compound, system, method, mean Fe–O bond distance [Å], shortest intermolecular carbon–hydrogen contact distance [Å], shortest intermolecular oxygen–hydrogen contact distance [Å], minimum intermolecular H–H distance [Å], shortest intermolecular iron–carbon contact distance [Å]
solid Fe(C7H9O2)3 (C7H9O2 has SMILES CC(=O)C1=C([O-])CCC1), "molecular crystal, space group P21/c, 4 formula units per primitive cell, hypothetical packing copied from the Al analogue", rev-vdW-DF2, 2.028, 2.51, 2.26, 2.18, 4.36